Computed values

Task: estimate the optB88-vdW result for L12 MnNi3 (Pm-3m) (-0.8% biaxial strain in the (001) plane).
Answer: net spin moment 1.2 μB/atom
As measured, unstrained MnNi3 (Pm-3m) has a saturation moment per atom of 1.015 μB (ordered, annealed 3 weeks at 470 C, extrapolated to infinite field and 0 K, specific magnetization).